Calculated properties

| Compound | Symmetry | experiment | Functional | Result |
|---|---|---|---|---|
| Mn7Ir6 | I4/mmm | - | DFT (r2SCAN) | volumetric mass density 14.37 g/cm³; atomization energy per atom 5.48 eV/atom; DOS(E_F) 0.473 per eV per atom |
| Be2F7Sc | C2/m, no. 12 | - | DFT (r2SCAN) | volumetric mass density 1.94 g/cm³; energy above the convex hull of competing phases 43 meV atom⁻¹; atomization energy per atom 5.54 eV/atom |
| Ca2MnO6W | R3, no. 146 | - | r2SCAN+U | volumetric mass density 5.58 g/cm³; energy above the convex hull of competing phases 25 meV atom⁻¹ |
| AgCsPdTe2 | P2/m, no. 10 | - | DFT (r2SCAN) | volumetric mass density 6.35 g/cm³; energy above the convex hull of competing phases 50 meV atom⁻¹; atomization energy per atom 3.05 eV/atom |
| Ca2CdSb2 | Pnma, no. 62 | - | r2SCAN+rVV10 | volumetric mass density 4.95 g/cm³; energy above the convex hull of competing phases -53 meV atom⁻¹; atomization energy per atom 3.23 eV/atom |
| LiLuO2 | Pbca, no. 61 | - | DFT (r2SCAN) | volumetric mass density 7.66 g/cm³; energy above the convex hull of competing phases 29 meV atom⁻¹; atomization energy per atom 6.05 eV/atom |
| gadolinium diiodide | P2/c, no. 13 | - | r2SCAN+rVV10 | volumetric mass density 6.20 g/cm³; atomization energy per atom 3.84 eV/atom; DOS(E_F) 0.568 per eV per atom |
| BFe2O4 | Pnma, no. 62 | - | DFT (r2SCAN) | volumetric mass density 4.58 g/cm³; energy above the convex hull of competing phases 9 meV atom⁻¹; atomization energy per atom 5.77 eV/atom; DOS(E_F) 0.30 per eV per atom |
| Ag2I3Tl | P-4m2, no. 115 | - | r2SCAN+rVV10 | volumetric mass density 6.31 g/cm³; energy above the convex hull of competing phases 35 meV atom⁻¹; atomization energy per atom 2.57 eV/atom |
| HO4V2 | Pm, no. 6 | - | r2SCAN+U | volumetric mass density 4.36 g/cm³; energy above the convex hull of competing phases 30 meV atom⁻¹ |
| Cs2O11P4 | C2, no. 5 | - | DFT (r2SCAN) | volumetric mass density 3.00 g/cm³; energy above the convex hull of competing phases -8 meV atom⁻¹; atomization energy per atom 5.04 eV/atom |
| CaN2OSc2 | I4/mmm, no. 139 | - | DFT (r2SCAN) | volumetric mass density 3.96 g/cm³; energy above the convex hull of competing phases 94 meV atom⁻¹; atomization energy per atom 6.19 eV/atom |
| CrO6ScW | P42nm, no. 102 | - | DFT (r2SCAN) | volumetric mass density 6.31 g/cm³; atomization energy per atom 6.40 eV/atom |
| copper metavanadate | P-1, no. 2 | - | r2SCAN+U | volumetric mass density 3.93 g/cm³; energy above the convex hull of competing phases -12 meV atom⁻¹ |
| NiMn2Cl6 | P2/m | - | r2SCAN+U | volumetric mass density 3.15 g/cm³; energy above the convex hull of competing phases 21 meV atom⁻¹ |
| ClGaTe | Pnnm, no. 58 | ClGaTe (phase not stated): density 4.17 g/cm³ | r2SCAN+D4 | volumetric mass density 4.44 g/cm³; energy above the convex hull of competing phases -55 meV atom⁻¹ |